Q: What does DFT (r2SCAN) give for FeCrGeSe4 (P4_122, #91)?
A: The electrons per atom (filled shells, Ge 4p) is 2.1, the electrons per atom (filled shells, Se 4p) is 4.6 and the band centre from the Fermi level (filled shells, Se 4p) is -3.63 eV.

Task: estimate the r2SCAN+rVV10 result for KMnPaSe4 (P21/m).
Answer: electrons per atom (filled shells, K 3p) 6.0, band centre from the valence band top (filled shells, K 3p) -14.13 eV, electrons per atom (filled shells, Mn 3d) 5.3, band centre from the valence band top (filled shells, Mn 3d) -3.09 eV, electrons per atom (filled shells, Pa 6d) 2.7 and electrons per atom (filled shells, Pa 5f) 1.7

Q: What does DFT (r2SCAN) give for LiAg5Cl6 (C2/m, #12)?
A: The electrons per atom (filled shells, Ag 4d) is 9.9, the band centre from the valence band top (filled shells, Ag 4d) is -2.16 eV, the electrons per atom (filled shells, Cl 3p) is 5.6 and the band centre from the valence band top (filled shells, Cl 3p) is -3.32 eV.

Q: What does DFT (r2SCAN) give for Mn6Ru6Ga3Ge (R-3m)?
A: The electrons per atom (filled shells, Ga 4p) is 2.5, the band centre from the Fermi level (filled shells, Ga 4p) is -3.79 eV, the electrons per atom (filled shells, Ge 4s) is 1.3, the band centre from the Fermi level (filled shells, Ge 4s) is -9.87 eV, the electrons per atom (filled shells, Ge 4p) is 2.8 and the band centre from the Fermi level (filled shells, Ge 4p) is -4.52 eV.

Q: What does DFT (r2SCAN) give for Sc3TiRh4 (P4/mmm, #123)?
A: The electrons per atom (filled shells, Sc 3d) is 1.8, the band centre from the Fermi level (filled shells, Sc 3d) is -2.82 eV, the electrons per atom (filled shells, Ti 3d) is 2.7, the band centre from the Fermi level (filled shells, Ti 3d) is -2.95 eV, the electrons per atom (filled shells, Rh 4d) is 8.4 and the band centre from the Fermi level (filled shells, Rh 4d) is -3.17 eV.

Task: estimate the DFT (r2SCAN) result for Ba4YSn3O12 (Im-3m, #229).
Answer: electrons per atom (filled shells, Ba 5p) 5.9, band centre from the Fermi level (filled shells, Ba 5p) -10.44 eV, electrons per atom (filled shells, Y 4d) 1.4, band centre from the Fermi level (filled shells, Y 4d) -2.26 eV, electrons per atom (filled shells, Sn 5s) 0.6 and band centre from the Fermi level (filled shells, Sn 5s) -6.11 eV

Q: What does DFT (r2SCAN) give for Mg2In2Ga15 (R-3m, #166)?
A: The electrons per atom (filled shells, In 5s) is 1.3, the band centre from the Fermi level (filled shells, In 5s) is -4.07 eV, the electrons per atom (filled shells, In 5p) is 1.4, the band centre from the Fermi level (filled shells, In 5p) is -3.64 eV, the electrons per atom (filled shells, Ga 4s) is 1.2 and the band centre from the Fermi level (filled shells, Ga 4s) is -5.79 eV.

Q: What does DFT (r2SCAN) give for Y6AsP2Se3 (C2/m, #12)?
A: The electrons per atom (filled shells, Y 4d) is 2.0, the electrons per atom (filled shells, As 4s) is 1.5, the band centre from the Fermi level (filled shells, As 4s) is -11.48 eV, the electrons per atom (filled shells, As 4p) is 4.0, the band centre from the Fermi level (filled shells, As 4p) is -3.29 eV and the electrons per atom (filled shells, P 3p) is 4.0.

Task: estimate the DFT (r2SCAN) result for V4W2Ga3C3 (C2/c, #15).
Answer: electrons per atom (filled shells, Ga 4p) 2.3, band centre from the Fermi level (filled shells, Ga 4p) -3.83 eV, electrons per atom (filled shells, C 2p) 3.3 and band centre from the Fermi level (filled shells, C 2p) -5.42 eV

Task: estimate the r2SCAN+rVV10 result for Fr5AgO2Te (P4/mmm).
Answer: electrons per atom (filled shells, Ag 4d) 9.6, band centre from the valence band top (filled shells, Ag 4d) -3.78 eV, electrons per atom (filled shells, O 2p) 5.3, band centre from the valence band top (filled shells, O 2p) -1.40 eV, electrons per atom (filled shells, Te 5s) 1.9 and band centre from the valence band top (filled shells, Te 5s) -9.77 eV

Q: What does DFT (r2SCAN) give for FePd5Te (P4/mmm)?
A: The electrons per atom (filled shells, Fe 3d) is 6.3, the band centre from the Fermi level (filled shells, Fe 3d) is -4.24 eV, the electrons per atom (filled shells, Pd 4d) is 9.3, the band centre from the Fermi level (filled shells, Pd 4d) is -3.18 eV, the electrons per atom (filled shells, Te 5s) is 1.7 and the band centre from the Fermi level (filled shells, Te 5s) is -12.85 eV.

Task: estimate the r2SCAN+U result for Ca6AlCr3Si6O24 (C2/c, #15).
Answer: electrons per atom (filled shells, Al 3p) 0.7, band centre from the valence band top (filled shells, Al 3p) -5.14 eV, electrons per atom (filled shells, Cr 3d) 4.1, band centre from the valence band top (filled shells, Cr 3d) -2.08 eV, electrons per atom (filled shells, Si 3p) 0.9 and band centre from the valence band top (filled shells, Si 3p) -4.89 eV

Q: What does r2SCAN+rVV10 give for Nb4Te17I4 (C2/c)?
A: The electrons per atom (filled shells, Nb 4d) is 4.4, the electrons per atom (filled shells, Te 5s) is 1.9, the band centre from the valence band top (filled shells, Te 5s) is -10.86 eV, the electrons per atom (filled shells, Te 5p) is 4.0, the band centre from the valence band top (filled shells, Te 5p) is -2.62 eV and the electrons per atom (filled shells, I 5p) is 5.4.

Task: estimate the r2SCAN+U+rVV10 result for CsHg2MnCl8 (P-1).
Answer: electrons per atom (filled shells, Cl 3p) 5.5 and band centre from the valence band top (filled shells, Cl 3p) -1.67 eV

Q: What does r2SCAN+rVV10 give for CmH2I (R-3m, #166)?
A: The electrons per atom (filled shells, Cm 6d) is 2.1, the electrons per atom (filled shells, Cm 5f) is 7.1, the band centre from the valence band top (filled shells, Cm 5f) is -2.79 eV, the electrons per atom (filled shells, H 1s) is 1.1, the band centre from the valence band top (filled shells, H 1s) is -3.38 eV and the electrons per atom (filled shells, I 5p) is 5.1.

Q: What does DFT (r2SCAN) give for Yb2CdPb (Fm-3m)?
A: The electrons per atom (filled shells, Yb 5d) is 1.8, the band centre from the Fermi level (filled shells, Yb 5d) is -3.05 eV, the electrons per atom (filled shells, Yb 4f) is 13.8, the band centre from the Fermi level (filled shells, Yb 4f) is -0.46 eV, the electrons per atom (filled shells, Cd 4d) is 9.9 and the band centre from the Fermi level (filled shells, Cd 4d) is -9.42 eV.

Q: What does DFT (r2SCAN) give for Sc3Rh2Ga3Ge (P-62m, #189)?
A: The electrons per atom (filled shells, Ga 4p) is 2.2, the band centre from the Fermi level (filled shells, Ga 4p) is -3.19 eV, the electrons per atom (filled shells, Ge 4s) is 1.3, the band centre from the Fermi level (filled shells, Ge 4s) is -8.92 eV, the electrons per atom (filled shells, Ge 4p) is 2.9 and the band centre from the Fermi level (filled shells, Ge 4p) is -3.86 eV.

Q: What does DFT (r2SCAN) give for BiAsO4 (Pmn21)?
A: The electrons per atom (filled shells, Bi 6s) is 1.9, the band centre from the valence band top (filled shells, Bi 6s) is -8.18 eV, the electrons per atom (filled shells, Bi 6p) is 1.2, the band centre from the valence band top (filled shells, Bi 6p) is -4.03 eV, the electrons per atom (filled shells, As 4s) is 0.5 and the band centre from the valence band top (filled shells, As 4s) is -8.58 eV.

Q: What does DFT (r2SCAN) give for Sr3Pt3Ga8 (Immm, #71)?
A: The electrons per atom (filled shells, Pt 5d) is 9.1, the band centre from the Fermi level (filled shells, Pt 5d) is -3.38 eV, the electrons per atom (filled shells, Ga 4s) is 1.2, the band centre from the Fermi level (filled shells, Ga 4s) is -6.46 eV, the electrons per atom (filled shells, Ga 4p) is 2.3 and the band centre from the Fermi level (filled shells, Ga 4p) is -3.13 eV.

Task: estimate the r2SCAN+rVV10 result for C16H12N3O4Re (P-1, #2).
Answer: electrons per atom (filled shells, N 2p) 3.6, band centre from the valence band top (filled shells, N 2p) -5.00 eV, electrons per atom (filled shells, H 1s) 0.7, band centre from the valence band top (filled shells, H 1s) -6.08 eV, electrons per atom (filled shells, Re 5d) 5.7 and band centre from the valence band top (filled shells, Re 5d) -2.54 eV

Q: What does r2SCAN+rVV10 give for SrUZrS6 (P-31c, #163)?
A: The electrons per atom (filled shells, U 6d) is 2.9, the electrons per atom (filled shells, U 5f) is 2.8, the band centre from the valence band top (filled shells, U 5f) is -1.00 eV, the electrons per atom (filled shells, Zr 4d) is 2.6, the electrons per atom (filled shells, S 3p) is 4.6 and the band centre from the valence band top (filled shells, S 3p) is -1.67 eV.

Task: estimate the r2SCAN+U result for Ag3NiPd3O8 (C2/m, #12).
Answer: electrons per atom (filled shells, Ag 4d) 9.8, band centre from the Fermi level (filled shells, Ag 4d) -3.44 eV, electrons per atom (filled shells, Ni 3d) 8.2, band centre from the Fermi level (filled shells, Ni 3d) -3.32 eV, electrons per atom (filled shells, Pd 4d) 8.0 and band centre from the Fermi level (filled shells, Pd 4d) -4.39 eV

Q: What does r2SCAN+rVV10 give for CuI2Cl (P21/m)?
A: The electrons per atom (filled shells, Cu 3d) is 9.8, the band centre from the valence band top (filled shells, Cu 3d) is -1.31 eV, the electrons per atom (filled shells, I 5p) is 5.0, the band centre from the valence band top (filled shells, I 5p) is -3.10 eV, the electrons per atom (filled shells, Cl 3p) is 5.6 and the band centre from the valence band top (filled shells, Cl 3p) is -3.76 eV.

Q: What does DFT (r2SCAN) give for Pd7Pt3Cu2 (P2/m, #10)?
A: The electrons per atom (filled shells, Pd 4d) is 9.3, the band centre from the Fermi level (filled shells, Pd 4d) is -2.68 eV, the electrons per atom (filled shells, Pt 5d) is 9.0, the band centre from the Fermi level (filled shells, Pt 5d) is -2.98 eV, the electrons per atom (filled shells, Cu 3d) is 9.8 and the band centre from the Fermi level (filled shells, Cu 3d) is -2.06 eV.